DFT results

At the r2SCAN level, ScZrRuRh (space group F4̄3m) shows a perceptual lightness L* of 74, a CIE a* of 0.00, a yellowness (b*) of 7 and a CIELAB chroma C* of 7.
At the r2SCAN level, SrAg₂Sn₂ (space group C2/m) shows a perceptual lightness L* of 72, a CIE a* of 0.00, a yellowness (b*) of -7 and a CIELAB chroma C* of 7.
According to r2SCAN, TbCoC₂ (space group Amm2) has a perceptual lightness L* of 65, a CIE a* of 2, a yellowness (b*) of -7 and a CIELAB chroma C* of 7.
According to r2SCAN, Rh₃Sb (space group P6₃/mmc) has a perceptual lightness L* of 85, a CIE a* of -2, a yellowness (b*) of 6 and a CIELAB chroma C* of 7.
At the r2SCAN level, ScZrGa₂ (space group Amm2) shows a perceptual lightness L* of 73, a CIE a* of 2, a yellowness (b*) of 8 and a CIELAB chroma C* of 8.
At the r2SCAN level, Ca2Pt4CuSn3 (space group P-4m2) shows a perceptual lightness L* of 80, a CIE a* of 1, a yellowness (b*) of 12 and a CIELAB chroma C* of 12.
According to r2SCAN, V₂MnB₂ (space group P4/mbm) has a perceptual lightness L* of 79, a CIE a* of 1, a yellowness (b*) of 0.00 and a CIELAB chroma C* of 1.
According to r²SCAN+rVV10, HgGeS (space group Pmmn) has a perceptual lightness L* of 78, a CIE a* of -2, a yellowness (b*) of -3 and a CIELAB chroma C* of 3.
At the r2SCAN level, Heusler LuCu₂In (space group Fm3̄m) shows a perceptual lightness L* of 78, a CIE a* of -4, a yellowness (b*) of 10 and a CIELAB chroma C* of 11.
At the r2SCAN level, LiEu2 (space group I4/mmm) shows a perceptual lightness L* of 80, a CIE a* of 0.00, a yellowness (b*) of 1 and a CIELAB chroma C* of 1.
At the r2SCAN level, Nb₄Al₂CN (space group P3̄m1) shows a perceptual lightness L* of 75, a CIE a* of 3, a yellowness (b*) of 2 and a CIELAB chroma C* of 3.
At the r2SCAN level, Zr2Pd5Pt (space group Pbam) shows a perceptual lightness L* of 83, a CIE a* of 0.00, a yellowness (b*) of -3 and a CIELAB chroma C* of 3.
According to r2SCAN, Y₄MgIn₃ (space group I4/mmm) has a perceptual lightness L* of 80, a CIE a* of 3, a yellowness (b*) of -1 and a CIELAB chroma C* of 3.
According to r2SCAN, TiPt₆In (space group P4/mmm) has a perceptual lightness L* of 84, a CIE a* of -3, a yellowness (b*) of -2 and a CIELAB chroma C* of 4.
According to r2SCAN, RuPd2Pt2 (space group R-3m) has a perceptual lightness L* of 90, a CIE a* of 1, a yellowness (b*) of 2 and a CIELAB chroma C* of 3.
According to r2SCAN, ScMgPtAu (space group F4̄3m) has a perceptual lightness L* of 79, a CIE a* of 11, a yellowness (b*) of 16 and a CIELAB chroma C* of 19.
At the r2SCAN level, Zr₂Ag₄Zn₃ (space group Fmmm) shows a perceptual lightness L* of 78, a CIE a* of 1, a yellowness (b*) of 6 and a CIELAB chroma C* of 6.
At the r2SCAN level, Y₂RhPdGa₄ (space group Amm2) shows a perceptual lightness L* of 77, a CIE a* of 1, a yellowness (b*) of 6 and a CIELAB chroma C* of 6.
According to r2SCAN, CaIrZn11 (space group C2/m) has a perceptual lightness L* of 84, a CIE a* of 2, a yellowness (b*) of 4 and a CIELAB chroma C* of 4.
According to r2SCAN, YSc₂InO (space group P4/mmm) has a perceptual lightness L* of 78, a CIE a* of 1, a yellowness (b*) of 0.00 and a CIELAB chroma C* of 1.
At the r2SCAN level, HfFe₄Ir (space group F4̄3m) shows a perceptual lightness L* of 82, a CIE a* of 0.00, a yellowness (b*) of 6 and a CIELAB chroma C* of 6.
According to r2SCAN, ScRuAs (space group P6̄2m) has a perceptual lightness L* of 74, a CIE a* of 1, a yellowness (b*) of -2 and a CIELAB chroma C* of 2.
At the r2SCAN level, LiGe (space group I41/amd) shows a perceptual lightness L* of 79, a CIE a* of 2, a yellowness (b*) of -3 and a CIELAB chroma C* of 3.
According to r²SCAN+rVV10, Ba₂VSe₅ (space group Cm) has a perceptual lightness L* of 64, a CIE a* of -6, a yellowness (b*) of 1 and a CIELAB chroma C* of 6.